DFT results

With r2SCAN, we obtain for the a-Ti₀.₅₀(Si,Ge)0.50/Si₀.₅Ge₀.₅ junction doped with B at Ge site 5 of atomic plane 1 (neighbouring atoms: 4 Ti and 2 Ge, wide sample 9) a change in volume relative to the undoped structure of -9.40 Å^3, a residual energy after dopant removal of 0.00050 eV and a size of the volume change retained after the dopant is taken out of 0.098 Å^3.
Calculations on P for Si in the film (site 2, with 1 Ti, 2 Ge and 2 Si as neighbours) at a contact of amorphous Ti0.50(Si,Ge)0.50 on Si0.5Ge0.5, sample 15 with r²SCAN (VASP, unrelaxed, k points: 2) yield an E_seg relative to the bulk of -0.52 eV and a ΔΦBn of -0.225 eV.
With HSE06 (our DFT code, unrelaxed), we obtain for the As-for-Si substitution at plane 4, site 6 (4-fold coordinated by Si) in wide sample 6 of the a-Ti₀.₅₀Si₀.₅₀-on-Si contact an E_seg relative to the bulk of -0.47 eV and a ΔΦBn of -0.465 eV.
Calculations on the Ru (112̄2) grain boundary with O at interstitial site 3 with r²SCAN (our DFT code, on a learned potential's structure, mesh ang: 32) yield an E_seg per defect of -0.21 eV.
With HSE06 (CP2K, on relaxed structures, arrangements: 3), we obtain for Si migration along the Si⁰–Si²⁺–O path at the Si(001)/SiO₂ interface (model A, entry 7, Si–Si = 2.40 Å, ∠Si–O–Si = 136°) a formation energy with respect to the atom in crystalline silicon of 3.30 eV.
Calculations on oxygen on the (111) face of iridium subjected to -1.3% strain with PET-MAD (a learned potential) yield a ΔE_ads(O, θ = 1/4 ML) of -2.71 eV, an adsorption energy E_ads of the O added between 1/4 and 1/2 ML of -2.32 eV, a differential O adsorption energy from 1/2 to 1 ML of -0.96 eV and a vertical vibrational frequency of oxygen at a coverage of 1/4 monolayer of 503 cm^-1.
Calculations on the S jump from O across Si⁴⁺ to substitutional S (replacing O) in model A of amorphous SiO₂ (site 144, Si-O-Si bond angles of 174° and 131°) with HSE06 (VASP, on relaxed structures, arrangements: 3, force limit: 0.015, test path: True) yield a migration barrier height ΔEm of 0.12 eV.